zinc telluride, vacancy–Cl complex (V_Zn–Cl_Te)
functional: r²SCAN
relative energy of the most stable configuration found at 5.07 Å separation (q = -1, closest pair set to zero): 0.50 eV

Mg2OSe (001) surface (space group Pmmn, #59), top layer MgSe, then O, from the bulk band edges
functional: HSE06
ionization energy: 5.84 eV